| Crystal | System | Functional | Remark | Result |
|---|---|---|---|---|
| bare TiN(100) | reaction [C5H7O2]* + Zr(NMe2)4 → NMe2* + [C5H7O2]Zr(NMe2)3* (Zr(NMe2)4 = tetrakis(dimethylamido)zirconium) at a full inhibitor layer of acetylacetone (enol) (bound by Hacac → C5H7O2* + ½ H2; 3.4 per nm²), less one molecule per cell,, 1.78 nm² cell, gas at 10 Pa | transition-state theory on optB88-vdW//r2SCAN+rVV10 | not checked against measurements; from a constrained structure, not a true saddle; the top may be a constrained point on the way into the layer; with estimated vibrations | Arrhenius activation energy of the reaction from the adsorbed state (250 °C) 1.69 eV; log10 of the rate constant of the reaction from the adsorbed state in s⁻¹ (250 °C) -8.8; log10 of the forward rate per site in s⁻¹, ignoring the reverse reaction (250 °C) -16.1 |
| methylated amorphous SiO2 (a model of SiOCH), with 2.8 Si-CH3 and 1.4 OH per nm², carrying the product of O-H* + MoCp2H2 → O-MoH2(C5H5)* + CpH | reaction MoH2(C5H5)* + H2 → MoH3* + CpH, 1.45 nm² surface unit cell, gas-phase pressure of 10 Pa | transition-state theory on ωB97M-V//r2SCAN+rVV10 | not checked against measurements; a higher saddle may lie on the way; an unconfirmed saddle; one patch of a glass that a learned potential made; the slab may have a lower form | Arrhenius activation energy of the reaction from the adsorbed state (250 °C) 0.99 eV; log10 of the rate constant of the reaction from the adsorbed state in s⁻¹ (250 °C) 3.0; log10 of the reaction probability per collision (250 °C) -26.4 |
| amorphous HfO2 with 6.7 OH per nm² | reaction O-H* + Hf(NMe2)4 → O-Hf(NMe2)3* + HNMe2 (Hf(NMe2)4 = tetrakis(dimethylamido)hafnium) at a full inhibitor layer of butanoic acid (bound by nPrCOOH + OH* → C4H7O2* + H2O; 5.0 per nm²), less one molecule per cell,, 1.19 nm² cell, gas at 10 Pa | transition-state theory on rev-vdW-DF2//r2SCAN+rVV10 | not checked against measurements; a surface atom is drawn up, over an unknown barrier; an unconfirmed saddle; one patch of a glass that a learned potential made; the top may be a constrained point on the way into the layer; with estimated vibrations | Arrhenius activation energy of the reaction from the adsorbed state (250 °C) 1.31 eV; log10 of the rate constant of the reaction from the adsorbed state in s⁻¹ (250 °C) -3.4; log10 of the reverse rate constant in s⁻¹ (250 °C) 6.2; log10 of the reaction probability per collision (250 °C) -16.7 |
| clean W(110) surface | reaction HfCl4 → HfCl3* + Cl* at a full inhibitor layer of pinacolborane (bound by HBpin → BC6H12O2* + ½ H2; 2.7 per nm²), 1.48 nm² surface unit cell, gas-phase pressure of 10 Pa | transition-state theory on rev-vdW-DF2//r2SCAN+rVV10 | not checked against measurements; from a constrained structure, not a true saddle; the inhibitors move aside, over an unknown barrier; the top may be a constrained point on the way into the layer; with estimated vibrations | Arrhenius activation energy of the reaction from the adsorbed state (250 °C) 1.06 eV; log10 of the rate constant of the reaction from the adsorbed state in s⁻¹ (250 °C) 1.4; log10 of the reverse rate constant in s⁻¹ (250 °C) 3.8; log10 of the forward rate per site in s⁻¹, ignoring the reverse reaction (250 °C) -8.3 |